| Compound | Space group | Theory | Result |
|---|---|---|---|
| Cs3NaNp2S6 | C2/m | r2SCAN+rVV10 | electron mass (along a) 4.9 m_e |
| Li2Zr2Ir2SnGe | No. 115 | r2SCAN | electron mass (in the ab plane) 1.6 m_e; electron mass (along c) 2.9 m_e |
| NaLi2Sc3S6 | No. 12 | r2SCAN | electron mass (along b) 0.58 m_e; electron mass (at 25° from [101]) 0.60 m_e; electron mass (at 17° from [10−1]) 0.93 m_e |
| RbBa2Ni2F11 | No. 139 | r2SCAN+U | electron mass (in the ab plane) 4.7 m_e |
| C17H14AgClN2O5 | No. 11 | r2SCAN+rVV10 | electron mass (at 27° from a) 0.39 m_e; electron mass (at 11° from [101]) 3.4 m_e |
| NaW6CCl18 | No. 1 | r2SCAN+U+rVV10 | electron mass (at 20° from a) 14 m_e; electron mass (at 29° from the normal to the ac plane) 19 m_e; electron mass (at 7° from [1−11]) 22 m_e |
| LiZr(CO3)(PO4) | No. 4 | r2SCAN | electron mass (along b) 2.5 m_e; electron mass (along a) 6.2 m_e |
| NiGa2SnO6 | No. 146 | r2SCAN+U | electron mass (in the ab plane) 0.26 m_e; electron mass (along c) 0.27 m_e |
| Dy4Te3S4 | No. 12 | r2SCAN+rVV10 | electron mass (at 36° from c) 0.14 m_e; electron mass (along b) 2.5 m_e; electron mass (at 36° from the normal to the bc plane) 4.4 m_e |
| Na3LaS3 | No. 148 | r2SCAN+rVV10 | electron mass (in the ab plane) 1.1 m_e; electron mass (along c) 3.7 m_e |
| CuRhSiS4 | No. 74 | r2SCAN | electron mass (along c) 0.49 m_e; electron mass (along b) 0.55 m_e; electron mass (along a) 0.58 m_e |
| K2TiSi6O15 | No. 2 | r2SCAN | electron mass (at 7° from a) 20 m_e |
| Cs3VS4 | No. 62 | r2SCAN+rVV10 | electron mass (along a) 2.2 m_e; electron mass (along b) 3.5 m_e; electron mass (along c) 3.7 m_e |
| Na2CoS2 | Ibam | r2SCAN | electron mass (along c) 4.0 m_e; electron mass (along a) 4.6 m_e; electron mass (along b) 32 m_e |
| BaMgSiS4 | No. 11 | r2SCAN | electron mass (at 9° from c) 1.1 m_e; electron mass (along b) 1.2 m_e; electron mass (at 9° from the normal to the bc plane) 3.5 m_e |
| AlC3NH8Cl2 | No. 2 | r2SCAN+rVV10 | electron mass (at 26° from [110]) 0.75 m_e; electron mass (at 12° from [1−10]) 0.85 m_e; electron mass (at 2° from c) 3.8 m_e |
| Cs3CuCl5 | Ibam | r2SCAN+rVV10 | electron mass (along c) 39 m_e |
| KAmAsS4 | No. 11 | r2SCAN+rVV10 | electron mass (along b) 0.79 m_e; electron mass (at 7° from a) 1.6 m_e; electron mass (at 7° from the normal to the ab plane) 7.6 m_e |
| La2MnAlS6 | No. 14 | r2SCAN | electron mass (at 14° from [10−1]) 4.1 m_e; electron mass (at 22° from [101]) 8.1 m_e; electron mass (along b) 10 m_e |
| Cs5AuBr4 | No. 139 | r2SCAN+rVV10 | electron mass (in the ab plane) 0.34 m_e |
| BaOs2O6 | No. 162 | r2SCAN | electron mass (in the ab plane) 5.6 m_e; electron mass (along c) 3.6 m_e |
| Rb2PtBr3Cl | Amm2 | r2SCAN+rVV10 | electron mass (along b) 0.50 m_e; electron mass (along c) 0.61 m_e; electron mass (along a) 6.3 m_e |
| ZnNiAs2O7 | No. 14 | r2SCAN+U | electron mass (along [10−1]) 0.35 m_e; electron mass (along b) 0.36 m_e; electron mass (at 17° from [101]) 0.37 m_e |
| Li2BeSiTe4 | No. 82 | r2SCAN+rVV10 | electron mass (in the ab plane) 0.72 m_e; electron mass (along c) 0.48 m_e |